Computed values

| compound | method | remark | standard deviation over sites beside voids of the lowest single-hop barrier (charge 0, H2 moves to another place) [eV] | standard deviation over sites beside voids of the lowest single-hop barrier (charge 0, from H2 to one H on metal and a hydroxyl) [eV] |
|---|---|---|---|---|
| single H₂ molecule in an interstitial position in amorphous InGaZnO₄ cooled from the melt at 270 K/ps | DFT (r2SCAN) | a learned potential made the glass; not checked against measurements | 0.46 | 0.16 |